When cubic BaSnO$_{3}$(110) covered by rhombohedral RbHoS$_{2}$(10$\bar{1}$4) is calculated with r2SCAN+rVV10, the work of separation per unit area is 0.840 J m⁻², the closest atomic contact across the interface is 2.22 angstrom and the interface dipole (ID) is -0.108 eV.